First-principles data

[PBEsol] orthorhombic K2PdS2 (space group Cmc2_1) (remark: without LO-TO splitting): highest-frequency Γ mode without LO–TO splitting = 327 cm⁻¹
[r²SCAN] tetragonal TiNi2ZnAl4 (space group I4/mmm), Nb replacing Ti, 1/4 substitution: substitution energy E_sub = -0.1 eV